{"compound": "isolated system of one neutral hydrogen atom and one neutral barium atom", "system": "lowest electronic state found, spin-unrestricted", "method": "scalar-relativistic r2SCAN", "net unpaired electron count at an internuclear distance of 1.8 Å": 1}
{"compound": "a-SiO2 with a surface OH coverage of 4.1 per nm²", "system": "inhibitor layer of 1,2,4-triazole (bound by triazole + OH* → C2H2N3* + H2O), 1.45 nm² cell, 0.7 molecules per nm²", "method": "r2SCAN+rVV10", "remark": "one patch of a glass that a learned potential made; the slab has a lower form; this layer may not form", "highest occupied level of the slab relative to vacuum [eV]": -8.13, "E_LUMO of the slab relative to E_vac [eV]": -2.34}
{"compound": "hydroxylated monoclinic HfO2 (-111) facet with 2.3 terminal OH and 2.3 μ-OH groups per nm²", "system": "C atom (bonded to 3 H and C) of intact adsorbed Si(nPr)(OMe)3, coverage 0.76 per nm²", "method": "PBEsol ΔSCF on r2SCAN+rVV10 geometries", "remark": "its lab check passed, but had no case like this", "C 1s binding energy (referenced to the vacuum level of the adsorbate-free surface, calibrated to one measured line) [eV]": 289.79}
{"compound": "amorphous In-Ga-Zn oxide (In:Ga:Zn = 1:3:2)", "system": "O atom (bonded to 2 Ga and 1 Zn at 1.85 to 1.98 Å) (the higher in coupling of 2 such), defect-free, quenched sample 1", "method": "r2SCAN with semicore states", "remark": "such values missed their lab check; a learned potential made the glass", "¹⁷O QCC (C_Q) [MHz]": 4.92}
{"compound": "polar orthorhombic (Pca21) HfO2 with La on 6.25% of the cation sites and compensating vacancies on 1.56% of the O sites", "system": "(111) film at +1% biaxial strain, one quasi-random Hf30La2O63 cell, single domain, axis 1 the long one and 3 along the polarization as counted from fluorite", "method": "LDA", "remark": "not checked against measurements", "elastic constant C11 [GPa]": 363, "elastic constant C22 [GPa]": 374, "elastic constant C33 [GPa]": 372, "elastic constant C23 [GPa]": 127, "elastic constant C13 [GPa]": 115, "elastic constant C12 [GPa]": 142}
{"compound": "bare molybdenum(110)", "system": "bis(ethylbenzene)molybdenum adsorbed on a full inhibitor layer of (dimethylamino)trimethylsilane (bound by SiMe3(NMe2) → SiC5H14N* + ½ H2; 2.0 per nm²), less one molecule per cell,, 1.54 nm² cell", "method": "transition-state theory on r2SCAN+rVV10", "remark": "not checked against measurements; a structure isn't fully relaxed; with estimated vibrations", "Arrhenius desorption activation energy of the intact molecule at 250 °C [eV]": 3.45, "log10 of the attempt frequency for molecular desorption in s⁻¹ at 250 °C": 19.1, "decadic logarithm of the molecular desorption rate constant in s⁻¹ at 150 °C": -22.1, "decadic logarithm of the molecular desorption rate constant in s⁻¹ at 250 °C": -14.2, "decadic logarithm of the molecular desorption rate constant in s⁻¹ at 350 °C": -8.9}
{"compound": "interstitial H near the interface of Al2O3 on As-terminated In0.5Ga0.5As(001)", "system": "5.0 Å into the amorphous Al2O3 from interface 1, the upper As-terminated (001) face of In0.5Ga0.5As against Al2O3, bonded to 1 O at charge +1, bonded to 2 Al at charge -1", "method": "r²SCAN", "remark": "one site in one model; shallow levels aren't counted; its depth differs with its charge", "charge state stable throughout the band gap of In0.5Ga0.5As [e]": -1}
{"compound": "a-InGaZnO4 (cooling rate 270 K/ps)", "system": "O atom (bonded to 2 In and 1 Zn; 3.76 Å from the defect) at interstitial H (charge -1; as a hydroxyl; nearest metals Ga at 2.3 Å, Ga at 2.6 Å, In at 2.9 Å, Ga at 2.9 Å and Zn at 3.0 Å)", "method": "HSE06 on r2SCAN geometries", "remark": "such values missed their lab check; a learned potential made the glass; metals trap two of the electrons, and in HSE06 such forms are almost never as stable as charge +1; includes a lasting rearrangement of the glass", "¹⁷O QCC (C_Q) [MHz]": 5.94}
{"compound": "pristine anatase TiO2(101)", "system": "ordered monolayer of the sulfonic acid C4H10O3S (R-SO3H → RSO3* + H*, R = butyl, H* on a surface anion), 3.45 molecules per nm², 2 per cell", "method": "optB88-vdW on rev-vdW-DF2 geometries", "remark": "this kind of calculation missed its lab check; such changes were mostly too negative", "work function shift relative to the uncoated surface, from the vacuum potential step in the absence of band bending [eV]": -1.00}
{"compound": "W", "space_group": "Im-3m", "system": "in uniaxial strain normal to (100), lateral lattice held", "method": "RPBE", "true stress σ at a tensile strain of 1.2% [GPa]": 5.87, "true stress σ at a tensile strain of 3% [GPa]": 13.7, "true stress σ at a tensile strain of 6% [GPa]": 24.3, "true stress σ at a tensile strain of 9% [GPa]": 32.5, "true stress σ at a tensile strain of 12% [GPa]": 38.6, "true stress σ at a tensile strain of 15% [GPa]": 42.5}
{"compound": "nitrogen segregated at the Mo(110)∥Ru(0001) coincidence interface", "system": "one solute atom per 1.05 nm², matched at 15:16 surface cells, rotated by 24.7°, Ru strained by 3% and 0.9%", "method": "RPBE", "remark": "the same calculation in r2SCAN missed its lab check; an idealized interface, with no sites tried inside the Ru", "Rice-Wang ΔW_sep per solute, solute retained on the cleaved Mo surface (< 0 embrittling) [eV]": -1.72}
{"compound": "the first intermediate in the aqueous cleavage of the Si-Ge bond of Si(GeH3)(OH)2-GeH3 (a cluster model of SiGe) by F⁻", "system": "3 further explicit waters, etchant at 1 mol/L, associative path; at this point: adduct", "method": "B3LYP-D4/C-PCM", "Si–Ge distance to the leaving group [Å]": 2.501, "new Si–F bond length [Å]": 1.789, "new bond–leaving group bond angle [°]": 177}
{"compound": "4H-silicon carbide", "space_group": "P6_3mc", "system": "vanadium substitutional on Si, 4H polytype, quasi-cubic (k) Si site, charge +1", "method": "HSE", "remark": "from a small supercell, whose images affect the defect strongly", "interatomic separation r(V-C) for the 3 C atoms closest to V [Å]": 1.91, "longitudinal force constant ΦL(V–C) for the 3 C atoms nearest to V [eV/Å²]": 13.0, "interatomic distance r(V–C) to the 4th closest C atom [Å]": 1.92, "spring constant along the line from vanadium to the 4th closest carbon atom [eV/Å²]": 12.1}
{"compound": "bare α-Al2O3(0001)", "system": "etch step Br2(g) → Br (on 1 Al) + Br (on 1 O) (Br2 breaking its Br-Br bond), 1.37 nm² cell", "method": "r2SCAN+rVV10", "remark": "not checked against measurements", "ΔE_ads prior to reaction (< 0 when bound) [eV]": -0.78, "E_rxn (product minus isolated reactants) [eV]": -0.62}
{"compound": "HCl on AlN(10-10) with every surface Al bonded to one F and every surface N bonded to one H", "system": "coverage 1.08 per nm², intact", "method": "r2SCAN+rVV10", "total Bader charge summed over the adsorbate atoms, net of nuclear charge [e]": 0.03, "ΔE_vac on adsorption [eV]": -0.07}
{"compound": "gas-phase electron-impact dissociative ionization e + Ga(OAc)3 → Ga(OAc)2⁺ + OAc + 2e", "method": "ωB97M-V//ωB97X-D3(BJ)", "remark": "not checked against measurements", "0 K thermochemical limit for the reaction [eV]": 11.08}
{"compound": "bare ruthenium(0001)", "system": "(1,3-cyclohexadiene)(p-cymene)ruthenium adsorbed on a full inhibitor layer of butanethiol (bound by BuSH → C4H9S* + ½ H2; 5.7 per nm²), less one molecule per cell,, 1.57 nm² cell", "method": "r2SCAN+rVV10", "remark": "not checked against measurements", "adsorption energy for molecular (undissociated) adsorption, negative if favorable [eV]": -0.79}
{"compound": "*CH3NCCH → *CH2NCCH + *H on the Al/Co-terminated CoAl(110) facet", "method": "harmonic transition-state theory on optB88-vdW//rev-vdW-DF2", "remark": "the same calculation in rev-vdW-DF2 missed its lab check on barriers", "200 °C forward rate constant, log10(k/s⁻¹)": 6.7, "300 °C forward rate constant, log10(k/s⁻¹)": 7.8, "400 °C forward rate constant, log10(k/s⁻¹)": 8.6, "log10(k_rev/s⁻¹) at 300 °C, per site at unit coverages": 6.1}
{"compound": "Cu at the Σ7(321)[-111] symmetric tilt GB in fcc Rh", "system": "1.23 solute atoms per nm²", "method": "GGA-PBEsol", "remark": "the same calculation in r2SCAN missed its lab check", "segregation energy at the most stable site, relative to the most stable site in bulk Rh (negative = bound) [eV]": -0.26}
{"compound": "diamond cubic Si", "space_group": "Fd-3m", "system": "interstitial Nb, charge +1, spin 1, about C3v symmetry, nucleus: Nb with 10 Si at 2.44 to 2.81 Å, part of the defect and with the most spin", "method": "DD-PBE0 on HSE06 geometries", "remark": "sensitive to the k-mesh", "net unpaired spin inside the atomic Voronoi polyhedron [electrons]": 0.693}
{"compound": "the gas-phase reaction Hf(CH3)2Cp2 + cyclo[OSiH2OSiH2] → Hf(OSiH2OSiH2CH3)(CH3)Cp2", "system": "second reactant: a molecular model of a siloxane ring of two Si; surface modeled: silica", "method": "ωB97M-V//ωB97X-D3(BJ)", "κ_Eckart (highest TS, 100 °C)": 1, "κ_Eckart (highest TS, 200 °C)": 1, "κ_Eckart (highest TS, 300 °C)": 1, "κ_Eckart (highest TS, 400 °C)": 1}
{"compound": "bare cobalt(0001)", "system": "full inhibitor layer of aniline (bound by aniline → C6H6N* + ½ H2), 1.47 nm² cell, 2.0 molecules per nm²", "method": "r2SCAN+rVV10", "remark": "this method missed its lab check on layers' densities and losses", "reaction energy per molecule, averaged over the layer [eV]": -1.33, "ΔE_rxn for re-adsorbing the most weakly bound molecule [eV]": -1.34}
{"compound": "isolated Cu adatom on Au(111) under 3% biaxial compressive strain", "method": "r2SCAN+rVV10", "distance to the closest Au atom at the transition state for the easiest surface hop [Å]": 2.45, "height h at the TS of the most favorable hop, above the top atom of the clean surface [Å]": 1.80, "Bader charge at the saddle point of the lowest-barrier hop [e]": 0.34, "adatom spin moment magnitude (Hirshfeld) at the lowest-barrier hopping saddle point [μ_B]": 0.00}
{"compound": "SiI3N(C(CH3)(NCH3))(CH3) adsorbed on Ru/Si-terminated CsCl-type RuSi(110)", "method": "optB88-vdW//rev-vdW-DF2", "remark": "the same calculation in rev-vdW-DF2 missed its lab check; a lower, chelated state may have been missed", "chemisorption or physisorption energy (negative if bound) [eV]": -1.22, "formation energy with respect to gaseous CH4, NH3, SiH4, HI and H2 [eV]": 0.48}